DFT results

| Compound | Space group | System | Method | Remark | Result |
|---|---|---|---|---|---|
| ZrPdSi | P31m | substitutional Al impurity at the Si site (next to 6 Pd and 3 Zr), sublattice concentration 1/9 | HSE | - | substitution energy 0.57 eV |
| Rh2NiGa3(110) slab | P4/mmm | 8.5 Å thick | r²SCAN | - | E_surf 1.22 J/m^2 |
| NbOCl2Br | C2 | substitutional Te impurity at the Br site, sublattice concentration 1/6 | DD-r2SCANH | - | calculated maximum bandgap in the neighbourhood of the Fermi energy 2.064 eV; calculated HOMO-LUMO gap 2.064 eV; cell spin magnetic moment 1 μ_B; maximum spin magnetic moment on a single atom 0.629 μ_B |
| Hf2RhZn(110) slab | P4/mmm | 11.6 Å thick | r²SCAN | - | N(E) within ~0.2 eV of EF 0.778 states/eV per atom |
| SnGe | P-4m2 | neutral Cu interstitial, 32-atom cell, Ge-rich | HSE | doubtful: it includes the strain energy of another functional's geometry | energy of formation 1.22 eV |
| Co2Al | I4/mcm | - | OFR2 | - | N(E) within ~0.4 eV of EF 0.937 states/eV per atom; spin polarisation in the vicinity of the Fermi level -61.14 %; maximum spin magnetic moment on a single atom 1.368 μ_B |
| VRuGa(110) slab | I4mm | 10.6 Å thick | PET-OMat-S (machine-learned potential) | - | E_surf 1.62 J/m^2 |
| BaNiSi | P4/nmm | - | WC | doubtful: it includes the strain energy of another functional's geometry | E_f -0.51 eV/atom |
| InGa4BP6 | P1 | neutral vacancy on the P sublattice (site 4 of 6), 24-atom supercell | DFT-LDA | doubtful | cell spin magnetic moment 0.000 μ_B; maximum spin magnetic moment on a single atom 0.000 μ_B |
| Ir3Zn7 | C2/m | (100) surface, 6.7 Å film | HSE | - | N(E) within ~0.2 eV of EF 0.225 states/eV per atom |
| scandium chromite | Pnma | - | r2SCAN+rVV10 | not the ground state; doubtful: it includes the strain energy of another functional's geometry | E_f -3.20 eV/atom |
| BaCoSi2 | Pmmn | Ca substituting for Ba, 1 in 8 | optB88-vdW | - | N(E) within ~0.4 eV of EF 0.543 states/eV per atom |
| ZnCd3Ta2N6 | C2/m | - | GGA-PBEsol | - | E_f -0.23 eV/atom |
| La2AsTe | P4/mmm | neutral Te interstitial, 32-atom supercell | GGA-PBEsol | - | N(E) within ~0.4 eV of EF 0.454 states/eV per atom |
| ScPd2Cu(100) slab | I4/mmm | 6.0 Å thick | HSE | - | calculated energy gap 0.00 eV |
| stannic sulfide | R-3m | two-dimensional crystal, 3L | HSE06+D3 | - | cleavage energy 0.22 J/m^2 |
| fluorite-type platinum dialuminide | - | substitutional Zn impurity at the Pt site, sublattice concentration 1/8 | r²SCAN | - | N(E) within ~0.4 eV of EF 0.354 states/eV per atom |
| Zr2MnPt9 | P4/mmm | neutral N interstitial, 24-atom cell, from the pure elements | GGA-PBEsol | - | energy of formation 2.41 eV |
| Mg4Au2Sn | R-3m | - | MS-PBEl | - | volume per atom 20.9 Å^3/atom |
| Mg3Al2GeO8 | Cm | neutral vacancy on the O sublattice (site 3 of 8), 28-atom supercell | r²SCAN | - | avg. 1NN radial relaxation around the defect (+ outward, − inward) -0.083 angstrom; maximum change in position of a host atom 0.447 angstrom |
| alpha-diplatinum silicide | - | substitutional Sn impurity at the Pt site, sublattice concentration 1/16 | MACE-MPA-0 (machine-learned potential) | doubtful: it relaxed to a cell whose proportions differ from the given one's by over 8% | substitution energy 2.45 eV |
| YSc2ZrSb2(100) slab | I4mm | 4.2 Å thick | GGA-PBEsol | - | vacuum work function 3.43 eV |
| Y2CI2 | P-3m1 | neutral vacancy on the I sublattice, 45-atom supercell | r2SCAN+D3(BJ) | - | avg. 1NN radial relaxation around the defect (+ outward, − inward) 0.103 angstrom; maximum change in position of a host atom 0.104 angstrom |
| Nb6MnRh | Pm-3 | Ir substituting for Rh, 1 in 4 | r2SCAN+SOC | - | N(E) within ~0.4 eV of EF 0.821 states/eV per atom |